[r2SCAN+rVV10] BiSbTe3 [P2/m], Bi and Sb on each other's sites, charge: 0: energy required to interchange two atoms on nearby lattice sites = -0.01 eV
[DFT (r2SCAN)] D019 WCo₃, pair of Co_W and W_Co antisite defects, charge: 0: energy required to interchange two atoms on nearby lattice sites = 1.74 eV